At the ωB97M-V/SMD//B3LYP-D4 with 12 explicit outer waters level, the aqueous half-reaction [SnCl(OH)3(H2O)2] + 2 H⁺ + 2 e⁻ ⇌ [SnCl(OH)(H2O)2] + 2 H2O (remark: the method's mean absolute error on like measurements is 0.19 V) shows a standard redox potential (vs. SHE) of 0.11 V. At the LC-ωPBE-D3(BJ)/SMD//B3LYP-D4 with no outer waters and a literature proton hydration energy level, the aqueous half-reaction [MoO2(OH)2(H2O)] + e⁻ ⇌ [MoO(OH)4]⁻ (remark: the same calculation in ωB97M-V/SMD missed its lab check; the method's mean absolute error on like measurements is 0.44 V) shows a standard redox potential (vs. SHE) of 0.03 V. According to PBE0-D3(BJ)/SMD//B3LYP-D4 with no outer waters, the aqueous half-reaction [RuF(OH)3(H2O)2] + H⁺ + e⁻ ⇌ [RuF(OH)2(H2O)3] (remark: the same calculation in ωB97M-V/SMD missed its lab check; the method's mean absolute error on like measurements is 0.38 V) has a standard redox potential (vs. SHE) of 0.42 V. According to r²SCAN-D4/SMD//B3LYP-D4 with no outer waters, the reduction [Sb(OH)₆]⁻ + 2 H⁺ + 2 e⁻ → [Sb(OH)₄]⁻ + 2 H₂O in aqueous solution (remark: the same calculation in ωB97M-V/SMD missed its lab check; the method's mean absolute error on like measurements is 0.26 V) has a standard redox potential (vs. SHE) of 0.25 V. At the PBE0-D3(BJ)/SMD//B3LYP-D4 with 12 explicit outer waters level, the aqueous half-reaction [Cu(C3H2O4)2(H2O)]²⁻ + e⁻ ⇌ [Cu(C3H2O4)2(H2O)]³⁻ (ligand, in any protonation state: malonate) (remark: the method's mean absolute error on like measurements is 0.19 V) shows a standard redox potential (vs. SHE) of -0.33 V. According to r²SCAN-D4/SMD//B3LYP-D4 with 12 explicit outer waters, the reduction [Sn(OH)₅(H₂O)]⁻ + 2 H⁺ + 2 e⁻ → [Sn(OH)₃]⁻ + 3 H₂O in aqueous solution (remark: the method's mean absolute error on like measurements is 0.30 V) has a standard redox potential (vs. SHE) of 0.00 V. According to PBE0-D3(BJ)/SMD//B3LYP-D4 with no outer waters and a literature proton hydration energy, the aqueous half-reaction [Sn(H2PO4)(OH)3(H2O)2] + 2 e⁻ ⇌ [Sn(HPO4)(OH)2]²⁻ + 3 H2O (ligand, in any protonation state: phosphate) (remark: the same calculation in ωB97M-V/SMD missed its lab check; the method's mean absolute error on like measurements is 0.38 V) has a standard redox potential (vs. SHE) of -0.05 V. At the ωB97M-V/SMD//B3LYP-D4 with 12 explicit outer waters level, the aqueous half-reaction [Ru(C2H3O2)(H2O)5]²⁺ + e⁻ ⇌ [Ru(C2H3O2)(H2O)5]⁺ (ligand, in any protonation state: acetate) (remark: the method's mean absolute error on like measurements is 0.19 V; a structure keeps a stray imaginary mode) shows a standard redox potential (vs. SHE) of 0.16 V. At the LC-ωPBE-D3(BJ)/SMD//B3LYP-D4 with no outer waters and a literature proton hydration energy level, the aqueous half-reaction [IrCl(H2O)5]³⁺ + e⁻ ⇌ [IrCl(H2O)5]²⁺ (remark: the same calculation in ωB97M-V/SMD missed its lab check; the method's mean absolute error on like measurements is 0.44 V; a structure keeps a stray imaginary mode) shows a standard redox potential (vs. SHE) of 2.78 V. According to ωB97M-V/C-PCM//B3LYP-D4 with no outer waters and a literature proton hydration energy, the aqueous half-reaction [Cu(CH4N2S)(H2O)5]²⁺ + e⁻ ⇌ [Cu(CH4N2S)(H2O)3]⁺ + 2 H2O (ligand, in any protonation state: thiourea) (remark: the same calculation in ωB97M-V/SMD missed its lab check; a structure keeps a stray imaginary mode) has a standard redox potential (vs. SHE) of 1.16 V. At the LC-ωPBE-D3(BJ)/SMD//B3LYP-D4 with no outer waters and a literature proton hydration energy level, the aqueous half-reaction [Pt(OH)4(H2O)2] + 2 e⁻ ⇌ [Pt(OH)4]²⁻ + 2 H2O (remark: the same calculation in ωB97M-V/SMD missed its lab check; the method's mean absolute error on like measurements is 0.44 V) shows a standard redox potential (vs. SHE) of 0.33 V. According to ωB97M-V/SMD//B3LYP-D4 with no outer waters, the aqueous half-reaction [MoO3Cl]⁻ + 2 H2O + H⁺ + e⁻ ⇌ [MoOCl(OH)3(H2O)]⁻ (remark: this method missed its lab check; the method's mean absolute error on like measurements is 0.49 V) has a standard redox potential (vs. SHE) of 0.05 V. At the LC-ωPBE-D3(BJ)/SMD//B3LYP-D4 with no outer waters and a literature proton hydration energy level, the aqueous half-reaction [Cu(C3H4N2)(H2O)4]²⁺ + e⁻ ⇌ [Cu(C3H4N2)(H2O)2]⁺ + 2 H2O (ligand, in any protonation state: imidazole) (remark: the same calculation in ωB97M-V/SMD missed its lab check; the method's mean absolute error on like measurements is 0.44 V) shows a standard redox potential (vs. SHE) of 0.85 V. According to ωB97M-V/C-PCM//B3LYP-D4 with no outer waters, the aqueous-phase cathodic half-reaction [Mn(OH)₂(H₂O)₄]⁺ + H⁺ + e⁻ → [Mn(OH)(H₂O)₅]⁺ (remark: the same calculation in ωB97M-V/SMD missed its lab check) has a standard redox potential (vs. SHE) of 1.18 V. At the PBE0-D3(BJ)/SMD//B3LYP-D4 with no outer waters level, the aqueous half-reaction [MoOF5(OH)]²⁻ + H⁺ + e⁻ ⇌ [MoOF5]²⁻ + H2O (remark: the same calculation in ωB97M-V/SMD missed its lab check; the method's mean absolute error on like measurements is 0.38 V) shows a standard redox potential (vs. SHE) of 1.45 V. At the ωB97M-V/SMD//B3LYP-D4 with 12 explicit outer waters level, the aqueous half-reaction [MoOF3(OH)(H2O)] + e⁻ ⇌ [MoOF3(OH)(H2O)]⁻ (remark: the method's mean absolute error on like measurements is 0.19 V; a species often fell apart among outer waters) shows a standard redox potential (vs. SHE) of 0.88 V. At the ωB97M-V/C-PCM//B3LYP-D4 with no outer waters and a literature proton hydration energy level, the aqueous-phase redox equilibrium [NiCl₂(H₂O)₄]⁺ + e⁻ ⇌ [NiCl₂(H₂O)₄]⁰ (remark: the same calculation in ωB97M-V/SMD missed its lab check; spin-contaminated) shows a standard redox potential (vs. SHE) of 2.57 V. At the r²SCAN-D4/SMD//B3LYP-D4 with 12 explicit outer waters level, the aqueous half-reaction [Fe(NO3)(H2O)5]²⁺ + e⁻ ⇌ [Fe(NO3)(H2O)5]⁺ (ligand, in any protonation state: nitrate) (remark: the method's mean absolute error on like measurements is 0.30 V) shows a standard redox potential (vs. SHE) of 0.24 V. According to PBE0-D3(BJ)/SMD//B3LYP-D4 with 12 explicit outer waters, the aqueous half-reaction [VOF4(OH)]²⁻ + H⁺ + e⁻ ⇌ [VOF4(H2O)]²⁻ (remark: the method's mean absolute error on like measurements is 0.19 V) has a standard redox potential (vs. SHE) of 1.43 V. According to PBE0-D3(BJ)/SMD//B3LYP-D4 with 12 explicit outer waters, the aqueous-phase redox equilibrium [VF₂(H₂O)₄]⁺ + e⁻ ⇌ [VF₂(H₂O)₄]⁰ (remark: the method's mean absolute error on like measurements is 0.19 V) has a standard redox potential (vs. SHE) of -0.56 V. At the PBE0-D3(BJ)/SMD//B3LYP-D4 with 12 explicit outer waters level, the aqueous half-reaction [RuF2(OH)2(H2O)2] + H⁺ + e⁻ ⇌ [RuF2(OH)(H2O)3] (remark: the method's mean absolute error on like measurements is 0.19 V) shows a standard redox potential (vs. SHE) of 0.79 V. According to DLPNO-CCSD(T)/CBS//B3LYP-D4 plus ωB97M-V/SMD solvation with no outer waters, the aqueous half-reaction [SnCl3(OH)3]²⁻ + 2 H⁺ + 2 e⁻ ⇌ [SnCl3(OH)]²⁻ + 2 H2O (remark: the same calculation in ωB97M-V/SMD missed its lab check; the method's mean absolute error on like measurements is 0.29 V) has a standard redox potential (vs. SHE) of 0.21 V. According to r²SCAN-D4/SMD//B3LYP-D4 with 12 explicit outer waters, the aqueous half-reaction [Cu(NH3)2(H2O)4]²⁺ + e⁻ ⇌ [Cu(NH3)2]⁺ + 4 H2O (remark: the method's mean absolute error on like measurements is 0.30 V) has a standard redox potential (vs. SHE) of 0.11 V. At the ωB97M-V/C-PCM//B3LYP-D4 with no outer waters level, the aqueous half-reaction [Ce(OH)4(H2O)2] + H⁺ + e⁻ ⇌ [Ce(OH)3(H2O)3] (remark: the same calculation in ωB97M-V/SMD missed its lab check) shows a standard redox potential (vs. SHE) of 0.85 V. At the LC-ωPBE-D3(BJ)/SMD//B3LYP-D4 with no outer waters and a literature proton hydration energy level, the aqueous half-reaction [Fe(OH)4]⁻ + e⁻ ⇌ [Fe(OH)4]²⁻ (remark: the same calculation in ωB97M-V/SMD missed its lab check; the method's mean absolute error on like measurements is 0.44 V) shows a standard redox potential (vs. SHE) of -0.93 V. At the ωB97M-V/C-PCM//B3LYP-D4 with no outer waters and a literature proton hydration energy level, the aqueous half-reaction [CuF(H2O)5]⁺ + e⁻ ⇌ [CuF(H2O)2] + 3 H2O (remark: the same calculation in ωB97M-V/SMD missed its lab check) shows a standard redox potential (vs. SHE) of 0.54 V. According to ωB97M-V/SMD//B3LYP-D4 with no outer waters, the aqueous half-reaction [CrO2F3]⁻ + H2O + 3 H⁺ + 3 e⁻ ⇌ [CrF3(OH)(H2O)2]⁻ (remark: this method missed its lab check; the method's mean absolute error on like measurements is 0.49 V) has a standard redox potential (vs. SHE) of 1.69 V. According to ωB97M-V/SMD//B3LYP-D4 with no outer waters and a literature proton hydration energy, the aqueous half-reaction [Co(NH3)6]³⁺ + e⁻ ⇌ [Co(NH3)6]²⁺ (remark: this method missed its lab check; the method's mean absolute error on like measurements is 0.49 V) has a standard redox potential (vs. SHE) of 0.59 V. At the r²SCAN-D4/SMD//B3LYP-D4 with no outer waters level, the aqueous half-reaction [Sn(H2PO4)(OH)3(H2O)2] + 2 H⁺ + 2 e⁻ ⇌ [Sn(HPO4)(H2O)3] + 2 H2O (ligand, in any protonation state: phosphate) (remark: the same calculation in ωB97M-V/SMD missed its lab check; the method's mean absolute error on like measurements is 0.26 V) shows a standard redox potential (vs. SHE) of 0.26 V. At the r²SCAN-D4/SMD//B3LYP-D4 with 12 explicit outer waters level, the aqueous half-reaction [Cu(OH)4]⁻ + H2O + H⁺ + e⁻ ⇌ [Cu(OH)3(H2O)2]⁻ (remark: the method's mean absolute error on like measurements is 0.30 V) shows a standard redox potential (vs. SHE) of 1.28 V. At the ωB97M-V/C-PCM//B3LYP-D4 with no outer waters and a literature proton hydration energy level, the aqueous half-reaction [Co(H2O)6]³⁺ + e⁻ ⇌ [Co(H2O)6]²⁺ (remark: the same calculation in ωB97M-V/SMD missed its lab check) shows a standard redox potential (vs. SHE) of 3.65 V. At the ωB97M-V/SMD//B3LYP-D4 with 12 explicit outer waters level, the aqueous half-reaction [CuF(H2O)5]⁺ + e⁻ ⇌ [CuF(H2O)3] + 2 H2O (remark: the method's mean absolute error on like measurements is 0.19 V) shows a standard redox potential (vs. SHE) of 0.05 V.